DFT results

Ta2V3C4 (001) [C2/m, No. 12] by DFT (r2SCAN) => surface energy 2.26 J m-2
Zr4N3 (101) [C2/m, No. 12] by DFT (r2SCAN) => surface energy 1.65 J m-2
Ca3Zn3Ga8 [Immm], (011) surface by DFT (r2SCAN) => surface energy 0.85 J m-2
SrNi3Ge2 (10-12) [P6_3/mmc, No. 194], no spin by DFT (r2SCAN) => surface energy 1.33 J m-2
Sc4Sb3Se (01-15) [R-3m, No. 166] by r2SCAN+rVV10 => surface energy 0.86 J m-2
La3Si [P42/n], (201) surface by DFT (PBEsol) => surface energy 0.97 J m-2
Mg3Cu3Ga8 (123) [Immm, No. 71] by DFT (r2SCAN) => surface energy 0.87 J m-2
Zr4AlN2 [Cmcm], (001) surface by DFT (r2SCAN) => surface energy 1.96 J m-2
MnFeSi2 [P21], (110) surface by DFT (r2SCAN) => surface energy 1.84 J m-2
TiTaN3 (100) [Pnma, No. 62] by DFT (r2SCAN) => surface energy 1.00 J m-2
Sc2(SeO3)3 (scandium selenite) [P6_3/m, No. 176], (10-11) surface by DFT (r2SCAN) => surface energy 0.39 J m-2
Zr8O3N2 (221) [C2/m, No. 12] by DFT (r2SCAN) => surface energy 1.80 J m-2
Pt5AgSi [P4/mmm], (112) surface by DFT (PBEsol) => surface energy 1.65 J m-2
BaPtZn (101) [Pnma, No. 62] by DFT (r2SCAN) => surface energy 0.57 J m-2
Hf2ZrGeO8 (112) [I-42m, No. 121] by DFT (r2SCAN) => surface energy 1.59 J m-2
HfAl2Ge (111) [I-4m2, No. 119] by r2SCAN+rVV10 => surface energy 1.52 J m-2
ZrPd6Zn [P4/mmm], (100) surface by DFT (r2SCAN) => surface energy 1.61 J m-2
ZrNiIr (21-30) [P6_3/mmc, No. 194], no spin by DFT (r2SCAN) => surface energy 2.23 J m-2
UNi4Cu (110) [F-43m, No. 216] by DFT (r2SCAN) => surface energy 2.18 J m-2
Ca2Zn3Ga (10-1) [Cm, No. 8] by DFT (r2SCAN) => surface energy 0.97 J m-2
La7LuTa8O8N16 (100) [Cm, No. 8] by DFT (r2SCAN) => surface energy 1.49 J m-2
Pb2CrO5 (basic lead chromate) [C2/m, No. 12], (110) surface, no spin by DFT (r2SCAN) => surface energy 0.30 J m-2
HfTaRe (013) [Imma, No. 74] by DFT (r2SCAN) => surface energy 3.04 J m-2
La4Mg3O9 (111) [Cc, No. 9] by DFT (r2SCAN) (remark: perhaps lowered by a distortion) => surface energy 0.89 J m-2